Calculated properties

formula  case  method  remark  direction-averaged optical permittivity
Gd-substituted m-phase Hf0.5Zr0.5O2 (P21/c) with a Gd cation fraction of 6.25% and a compensating O-vacancy fraction of 1.56%  σ = 0, single SQS configuration, Hf15Zr15Gd2O63  HSE06  not checked against measurements  4.32
Mg-doped tetragonal (P42/nmc) HfO2 with Mg on 3.12% of cation sites and compensating vacancies on 1.56% of O sites  ε_xx = ε_yy = -2% referred to the polar phase's (001) plane, this phase's own lowest-energy orientation, one SQS realization, Hf31MgO63  r2SCAN+rVV10  not checked against measurements; the cell is held, and may deform if free  4.69
polar orthorhombic (Pca21) HfO2 with Lu on 3.12% of the cation sites and Ta on 3.12% of the cation sites  stress-free, one quasi-random Hf30LuTaO64 cell  r2SCAN  not checked against measurements  4.72
Hf0.5Zr0.5O2:Ti (Pca2₁, Ti on 3.12% of cation sites)  σ = 0, single SQS configuration, Zr16Hf15TiO64  r2SCAN  not checked against measurements  4.94